{"formula": "the reaction SiH3CH3* → SiH2CH3* + H* on Ni/Si-terminated NiSi(111) precovered with 8.6 CO per nm²", "case": "1.16 nm² cell", "xc": "RPBE//rev-vdW-DF2", "remark": "the surface itself rearranges; the reactant is unbound in this method, so this means little", "activation barrier from the adsorbed reactant [eV]": 1.49}